{"formula": "wurtzite aluminium nitride", "case": "Va_N, charge state +1", "xc": "DFT (r2SCAN)", "remark": "such values missed their lab check", "nitrogen 1s initial-state chemical shift in binding energy, referenced to the perfect lattice and averaged over the 8 atoms in the lower-valued of 2 distinct sets lying 3.1 Å from the centre of the defect [eV]": 0.62, "nitrogen 1s initial-state chemical shift in binding energy, referenced to the perfect lattice and averaged over the 3 atoms in the higher-valued of 2 distinct sets lying 3.1 Å from the centre of the defect [eV]": 0.68}
{"formula": "wurtzite GaN", "sg": "P63mc", "case": "As on N's site next to As on N's site, charge 0", "xc": "DFT (r2SCAN)", "remark": "such values missed their lab check", "initial-state shift in N 1s core-electron binding energy (ΔCEBE) from its perfect-crystal value, for a single atom 2.9 Å from the defect center [eV]": -0.10, "N 1s binding-energy shift from the defect-free crystal in the initial-state approximation (average of 2 atoms 3.6 Å from the defect center) [eV]": -0.01, "nitrogen 1s initial-state chemical shift in binding energy, referenced to the perfect lattice and averaged over the 3 atoms in the lower-valued of 2 distinct sets lying 4.3 Å from the centre of the defect [eV]": -0.05, "nitrogen 1s initial-state chemical shift in binding energy, referenced to the perfect lattice and averaged over the 2 atoms in the higher-valued of 2 distinct sets lying 4.3 Å from the centre of the defect [eV]": 0.01}
{"formula": "beta-trisilicon tetranitride", "case": "Bi_Si, charge state -1", "xc": "DFT (r2SCAN)", "remark": "such values missed their lab check", "initial-state ΔEB(N 1s), defective minus perfect crystal, for a single atom 1.8 Å from the defect centre (lower signed value of 2 site types there) [eV]": -1.07, "nitrogen 1s initial-state chemical shift in binding energy, referenced to the perfect lattice and averaged over the 2 atoms in the higher-valued of 2 distinct sets lying 1.8 Å from the centre of the defect [eV]": -0.94, "initial-state shift in N 1s core-electron binding energy (ΔCEBE) from its perfect-crystal value, for a single atom 2.7 Å from the defect center [eV]": -2.92, "initial-state shift in N 1s core-electron binding energy (ΔCEBE) from its perfect-crystal value, for a single atom 2.9 Å from the defect center [eV]": 0.04, "N 1s binding-energy shift from the defect-free crystal in the initial-state approximation (average of 2 atoms 3.5 Å from the defect center) [eV]": -0.14, "initial-state shift in N 1s core-electron binding energy (ΔCEBE) from its perfect-crystal value, for a single atom 3.8 Å from the defect center [eV]": -0.76}